{"formula": "Ti3PdC2", "sg": "P63/mmc", "xc": "r²SCAN", "principal EFG component Vzz at the Pd site [×10²¹ V/m²]": 12.6, "asymmetry parameter of the electric field gradient at Pd": 0.00, "abs(CQ) for Pd [MHz]": 201, "highest nuclear quadrupole resonance frequency of palladium [MHz]": 60.3, "principal EFG component Vzz at the C site [×10²¹ V/m²]": 0.33, "asymmetry parameter of the electric field gradient at C": 0.00}
{"formula": "RaCaSn", "sg": "Pnma", "xc": "r²SCAN", "principal EFG component Vzz at the Sn site [×10²¹ V/m²]": 2.77, "asymmetry parameter of the electric field gradient at Sn": 0.39}
{"formula": "C12H9GdN2O8", "sg": "Cc", "xc": "r2SCAN+rVV10", "principal EFG component Vzz at the Gd site [×10²¹ V/m²]": 4.65, "asymmetry parameter of the electric field gradient at Gd": 0.23, "abs(CQ) for Gd [MHz]": 143, "highest nuclear quadrupole resonance frequency of gadolinium [MHz]": 72.0}
{"formula": "DyWC2", "sg": "Pnma", "xc": "r²SCAN", "principal EFG component Vzz at the W site [×10²¹ V/m²]": 19.5, "asymmetry parameter of the electric field gradient at W": 0.52}
{"formula": "Mg8Ni2In", "sg": "C2/m", "xc": "r²SCAN", "principal EFG component Vzz at the In site [×10²¹ V/m²]": -2.56, "asymmetry parameter of the electric field gradient at In": 0.28, "abs(CQ) for In [MHz]": 47.8, "highest nuclear quadrupole resonance frequency of indium [MHz]": 7.92}
{"formula": "Na2BaTiO4", "sg": "I-42m", "xc": "r²SCAN", "principal EFG component Vzz at the Na site [×10²¹ V/m²]": 2.59, "asymmetry parameter of the electric field gradient at Na": 0.00, "abs(CQ) for Na [MHz]": 6.51, "highest nuclear quadrupole resonance frequency of sodium [MHz]": 3.25, "principal EFG component Vzz at the Ba site [×10²¹ V/m²]": -4.94, "asymmetry parameter of the electric field gradient at Ba": 0.00}
{"formula": "LiCaMgSiN3", "sg": "C2/m", "xc": "r²SCAN", "principal EFG component Vzz at the Li site [×10²¹ V/m²]": -0.29, "asymmetry parameter of the electric field gradient at Li": 0.88, "abs(CQ) for Li [MHz]": 0.283, "highest nuclear quadrupole resonance frequency of lithium [MHz]": 0.159, "principal EFG component Vzz at the Ca site [×10²¹ V/m²]": -2.81, "asymmetry parameter of the electric field gradient at Ca": 0.28}
{"formula": "Pt9AgZn2", "sg": "P4/mmm", "xc": "r²SCAN", "principal EFG component Vzz at the Zn site [×10²¹ V/m²]": -0.52, "asymmetry parameter of the electric field gradient at Zn": 0.00, "abs(CQ) for Zn [MHz]": 1.53, "highest nuclear quadrupole resonance frequency of zinc [MHz]": 0.459}
{"formula": "lanthanum magnesium titanate", "sg": "R-3", "xc": "r²SCAN", "principal EFG component Vzz at the La site [×10²¹ V/m²]": 11.1, "asymmetry parameter of the electric field gradient at La": 0.00, "abs(CQ) for La [MHz]": 55.3, "highest nuclear quadrupole resonance frequency of lanthanum [MHz]": 11.9, "principal EFG component Vzz at the Mg site [×10²¹ V/m²]": 0.37, "asymmetry parameter of the electric field gradient at Mg": 0.00}
{"formula": "LiBaAgSiS4", "sg": "I-4", "xc": "r²SCAN", "principal EFG component Vzz at the Li site [×10²¹ V/m²]": 0.156, "asymmetry parameter of the electric field gradient at Li": 0.00, "abs(CQ) for Li [MHz]": 0.151, "highest nuclear quadrupole resonance frequency of lithium [MHz]": 0.076, "principal EFG component Vzz at the Ag site [×10²¹ V/m²]": 11.7, "asymmetry parameter of the electric field gradient at Ag": 0.00}
{"formula": "LiCoTiSe3", "sg": "P21/m", "xc": "r²SCAN", "principal EFG component Vzz at the Li site [×10²¹ V/m²]": 0.125, "asymmetry parameter of the electric field gradient at Li": 0.18, "abs(CQ) for Li [MHz]": 0.121, "highest nuclear quadrupole resonance frequency of lithium [MHz]": 0.061, "principal EFG component Vzz at the Co site [×10²¹ V/m²]": 3.81, "asymmetry parameter of the electric field gradient at Co": 0.21}
{"formula": "Ca3Ga2N4", "sg": "C2/m", "xc": "r²SCAN", "principal EFG component Vzz at the Ga site [×10²¹ V/m²]": -12.1, "asymmetry parameter of the electric field gradient at Ga": 0.01, "abs(CQ) for Ga [MHz]": 50.1, "highest nuclear quadrupole resonance frequency of gallium [MHz]": 25.1}